Computed values

## Ba3MnNb2O9 (space group P-3m1)
r2SCAN+U results
calculated band gap: 2.03 eV